First-principles data

wurtzite GaN (space group P63mc), Cd on Ga's site next to Mn on Ga's site, charge 0, spin 3/2, about Cs symmetry, nucleus: Ga with 4 N at 1.94 to 1.95 Å, 3.22 Å from the atom with the most spin, mean of 2 alike; HSE06 hybrid DFT; nuclear quadrupole coupling constant (NQCC) of gallium-69: 4.09 MHz; quadrupolar asymmetry parameter ηQ: 0.80; integrated spin magnetization in the atom's Voronoi volume: 0.013 electrons; s-projected spin magnetization within the atom's PAW sphere: 0.003 electrons; p-orbital spin population in the atom's PAW sphere: 0.007 electrons; atomic d spin population ρd (PAW sphere): 0.003 electrons